According to LC-ωPBE-D3(BJ)/SMD//B3LYP-D4, HF$_{2}$⁻-induced splitting of TaO(OH)$_{2}$-OTaO(OH)$_{2}$ (Ta$_{2}$O$_{5}$ model cluster) at its Ta–O bond under aqueous conditions (4 extra explicit H2O, [etchant] = 1 M, incoming ligand coordinates to the metal first) (remark: this method missed its lab check; includes the metal's uptake of water; the metal may hold too few waters; forms with a further bridge, which can be much lower, were left out) has a G(TS4) − G(separated reactants) for Ta-O cleavage at 25 °C of -100.1 kJ mol⁻¹ and a free energy of the product complex with respect to the isolated reactants at 25 °C of -133.5 kJ mol⁻¹.